Within r2SCAN ΔSCF on r2SCAN+rVV10 geometries, an O atom (in CHO2; bonded to C; accepting an H bond from O) of reacted HCOOH (split into CHO2 (on La) and H (on O)) on hydroxylated (0001) slab of hexagonal La2O3 (OH coverage: 10.0 nm⁻²) (adsorption density 0.83 nm⁻²) (remark: not checked against measurements; one of several forms of this termination; the surface is metastable, as it has a lower form; other products may be lower) is found to have an initial-state contribution to the O 1s core-level shift relative to O bonded to C in gas-phase HCOOH of -1.93 eV.